First-principles data

According to LDA, a (0001) film of Co3Pd (about 8 Å thick, with Cu for the outermost Pd) has a DOS within ~0.2 eV of EF of 0.879 states/eV per atom, a near-EF spin polarization of -60.23 % and a largest on-site spin moment of 1.725 μB.